Within r2SCAN meta-GGA, Cd2Mn3O8 in C2/m is found to have a density of 5.90 g/cm³, an energy above competing phases of -39 meV/atom and a cohesive energy of 4.51 eV/atom.

Within r2SCAN meta-GGA, trigonal ordered Mg₀.₂Zn₀.₈Se in P3m1, trigonal (remark: no self-trapped carrier was found) is found to have a hole self-trapping energy of 0.00 eV.